compound & symmetry & measured & method & remark & result \\
\hline
K2 Sb2 Th1 & P-3m1, trigonal & - & r2SCAN+rVV10 & - & theoretical band gap 1.1 eV \\
F4 Hg1 Na2 & Pnma, orthorhombic & - & DFT-r2SCAN & - & density 5.73 g/cm³; energy above competing phases 22 meV/atom; cohesive energy 3.23 eV/atom \\
As7 Cs1 K2 P4 & P1, triclinic & - & DFT-r2SCAN & - & formation energy -0.3 eV/atom \\
half-Heusler ScPtSb & F-43m, cubic & - & r2SCAN+rVV10 & - & hole mass in the heaviest direction 0.35 mₑ; holes' distance to the next band at their edge 0.00 eV; electrons' least distance to the next band, among the states near their edge 0.79 eV; holes' least distance to the next band, among the states near their edge 0.00 eV; mean mass of the heavier carrier 1.06 mₑ \\
Cr2 Ni1 S4 & C2/m, monoclinic & - & r2SCAN+rVV10 & the magnetic order is undecided & magnetic moment 0.0 μB/atom \\
NiGeSi2 & P-3m1 & - & r2SCAN+rVV10, from the Fermi surface & - & mean plasma frequency 3.05 eV \\
Au1 Cs1 K2 O2 & Pnnm, orthorhombic & - & DFT-HSE06 & - & theoretical least direct gap 2.97 eV \\
Al1 B4 Nb1 & P6/mmm, hexagonal & - & DFT-r2SCAN & - & phonon-limited resistivity at 300 K along the best direction in r2SCAN 7.15 μΩ cm; ratio of the highest to the lowest resistivity by direction in r2SCAN 1.54; phonon-limited resistivity at 77 K by Ziman's formula in r2SCAN 0.46 μΩ cm; rise of the phonon-limited resistivity with temperature at 300 K 0.489 % per K; Drude lifetime of the electrons at 300 K in r2SCAN 27.2 fs; plasma energy in r2SCAN 4.71 eV \\
λ-Ta2O5 & - & Ta2O5 (phase not stated): electronic permittivity = 4.84 (from refractive index squared) & DFT-r2SCAN & - & electronic permittivity 5.31 \\
rhombohedral NaAsF6 & - & - & DFT-HSE06 & - & theoretical least direct gap 8.36 eV \\
Cl6 K2 W1 & I4/mmm, tetragonal & - & DFT (LDA) & - & depth of absorption at 30.4 nm by TDDFT 50.0 nm; depth of absorption at 58.4 nm by TDDFT 9.4 nm; reflectance at 30.4 nm by TDDFT 0.39 %; reflectance at 58.4 nm by TDDFT 8.4 %; depth of absorption at 30.4 nm over that at 58.4 nm 5.3 \\
Al1 Mg1 & P4/nmm, tetragonal & - & DFT-PBEsol & - & density 2.22 g/cm³; states at Fermi level 0.37 per eV per atom \\
Cu1 K1 S3 Ti1 & Cmcm, orthorhombic & - & DFT-r2SCAN & - & volume 20 Å³/atom \\
Na4 O5 W1 & P-1, triclinic & - & DFT-HSE06 & - & formation energy -2.0 eV/atom \\
Hg1 S2 Sr1 & C2/m, monoclinic & - & DFT-PBEsol & - & volume 29 Å³/atom \\
ZrNbSb & I4/mmm & - & DFT-r2SCAN & - & theoretical band gap 0.0 eV \\
As1 O4 Sb1 & Pnma, orthorhombic & - & DFT-HSE06 & - & formation energy -1.3 eV/atom \\
Ba2 Cl1 Cs1 S4 Sn1 & P2_1/c, monoclinic & - & r2SCAN+rVV10 & - & lowest optical vibration at Γ 38 cm⁻¹; highest vibration at Γ, with the longitudinal shift 392 cm⁻¹ \\
F6 Pb1 Zr1 & P2/c, monoclinic & - & r2SCAN+rVV10 & - & static dielectric constant 18 \\
B1 Cl2 Ta2 & P-3m1, trigonal & - & DFT-r2SCAN & - & density 8.25 g/cm³; energy above competing phases 52 meV/atom; cohesive energy 6.11 eV/atom; states at Fermi level 0.18 per eV per atom \\
Cr1 I1 Se1 & P4_2/mmc, tetragonal & - & DFT-r2SCAN & - & volume 27 Å³/atom \\
MgGa2Te2S2 & R-3m & - & r2SCAN+rVV10 & - & magnetic moment 0.0 μB/atom \\
Ac1 F6 Li2 Rb1 & P4/mmm, tetragonal & - & DD-RSH-CAM with spin-orbit coupling & - & theoretical band gap 12.1 eV \\
Al1 Cl4 Rb1 & Fddd, orthorhombic & - & r2SCAN+rVV10 & - & volume 32 Å³/atom \\
Cl1 Se1 Tl3 & P3m1, trigonal & - & r2SCAN+rVV10 & - & formation energy -0.6 eV/atom \\
Hg1 I2 O6 & P2_1/c, monoclinic & - & r2SCAN+rVV10 & - & formation energy -0.4 eV/atom \\
Ca1 N2 Ta1 & P6_3/mmc, hexagonal & - & DFT-r2SCAN & - & least plasma energy over polarisations 3.84 eV; share of sunlight that a flat surface absorbs 51 %; transmittance of daylight through a film 200 nm thick 1 %; ratio of the second-greatest to the greatest of the three principal plasma energies 1 \\
NaPd2Si2 & I4/mmm & - & PBEsol, fully quasi-harmonic & - & mean linear thermal expansion at 300 K in the full quasi-harmonic approximation by PBEsol 15.2 10⁻⁶/K \\
NaAlSiS4 & I222 & - & DFT-r2SCAN & - & formation energy -1.2 eV/atom \\
Ba1 H2 I2 S1 & Pnma, orthorhombic & - & a fit to the RPA's screening (on r2SCAN's bands) & - & inverse range of the screening 1.18 Å⁻¹ \\
Ba2 O6 Pa1 Y1 & Fm-3m, cubic & - & DFT-r2SCAN & without LO-TO splitting & highest zone-center phonon 783 cm-1 \\
Lu1 Tl1 & Pm-3m, cubic & - & DFT-PBEsol & - & logarithmic mean energy of the phonons that couple 7.0 meV; London penetration depth without defects 45 nm; coherence length without defects 1771 nm; product of λ and the phonons' mean square energy 33 meV² \\